Computed values

Li4AgCl5 (R3m), on the lattice of Li4AgBr5; DFT (PBEsol) (remark: without LO-TO splitting); highest Γ-point phonon frequency 341 cm^-1
GaAlSb2 (R3m); PET-OMAD-S (machine-learned potential) (remark: without LO-TO splitting); highest Γ-point phonon frequency 315 cm^-1
NbRb3SeTe3 (R3m, rhombohedral), -1.2% biaxial strain parallel to (0001); DFT (r2SCAN) (remark: without LO-TO splitting); highest Γ-point phonon frequency 316 cm^-1
Al2As2GaSb (I-4m2, tetragonal); DFT (r2SCAN) (remark: without LO-TO splitting); highest Γ-point phonon frequency 374 cm^-1
As2CdPb2 (R-3m, rhombohedral); r²SCAN+rVV10 (remark: without LO-TO splitting); highest Γ-point phonon frequency 168 cm^-1
vanadium disilicide (Fddd, orthorhombic), -1% biaxial strain parallel to (100); SevenNet-l3i5 (machine-learned potential) (remark: without LO-TO splitting); highest Γ-point phonon frequency 455 cm^-1
ordered Ga0.75In0.25N (R3m, rhombohedral); r²SCAN+D3(BJ)-ATM (remark: without LO-TO splitting); highest Γ-point phonon frequency 735 cm^-1
tetragonal stannous oxide, -3% [110] uniaxial strain, lateral dimensions fixed; rVV10 (remark: without LO-TO splitting); highest Γ-point phonon frequency 480 cm^-1
SnSSe (I41md); DFT (PBEsol) (remark: without LO-TO splitting); highest Γ-point phonon frequency 298 cm^-1
AgAuSn8 (C222), -2% biaxial strain in the (100) plane; PET-OMat-S (machine-learned potential) (remark: without LO-TO splitting); highest Γ-point phonon frequency 136 cm^-1
LiTe2V (P63/mmc, hexagonal); DFT (r2SCAN) (remark: without LO-TO splitting); highest Γ-point phonon frequency 332 cm^-1
ordered Sr0.5Ca0.5Se2 (P2/c, monoclinic); HSEsol (remark: without LO-TO splitting); highest Γ-point phonon frequency 262 cm^-1
NiRuSc2 (Fm-3m, cubic); DFT (r2SCAN) (remark: without LO-TO splitting); highest Γ-point phonon frequency 274 cm^-1
cubic trivanadium silicide, +0.8% strain applied along the [111] axis; MACE-MPA-0 (machine-learned potential) (remark: without LO-TO splitting); highest Γ-point phonon frequency 304 cm^-1
As2MgSn (Pna21, orthorhombic); hybrid DFT (HSE06) (remark: without LO-TO splitting); highest Γ-point phonon frequency 287 cm^-1
AsBaCu (P63/mmc, hexagonal); DFT (PBEsol) (remark: without LO-TO splitting); highest Γ-point phonon frequency 187 cm^-1
AuBa2Cu (P63/mmc, hexagonal), +1.5% [1-100] uniaxial strain, lateral dimensions fixed; DFT (r2SCAN) (remark: without LO-TO splitting); highest Γ-point phonon frequency 128 cm^-1
ordered Ba2SnSe0.5S3.5 (P1, triclinic); DFT (r2SCAN) (remark: without LO-TO splitting); highest Γ-point phonon frequency 367 cm^-1
Al2CuNiRu (I4mm, tetragonal); DFT (PBEsol) (remark: without LO-TO splitting); highest Γ-point phonon frequency 333 cm^-1
Hg4STe3 (P3m1); DFT (PBEsol) (remark: without LO-TO splitting); highest Γ-point phonon frequency 239 cm^-1
ZrWCoSi2 (I-4m2), +3% biaxial strain in the (110) plane, other dimensions held; SevenNet-l3i5 (machine-learned potential) (remark: without LO-TO splitting); highest Γ-point phonon frequency 432 cm^-1
Ba6Ca2SrZn3 (Cmm2, orthorhombic), +1.5% biaxial strain parallel to (001); PET-MAD-S 1.6 (machine-learned potential) (remark: without LO-TO splitting); highest Γ-point phonon frequency 134 cm^-1
KO5PZr (C2/c, monoclinic); DFT (r2SCAN) (remark: without LO-TO splitting); highest Γ-point phonon frequency 1062 cm^-1
Br4I2Rb2S (C2/m, monoclinic); DFT (r2SCAN) (remark: without LO-TO splitting); highest Γ-point phonon frequency 287 cm^-1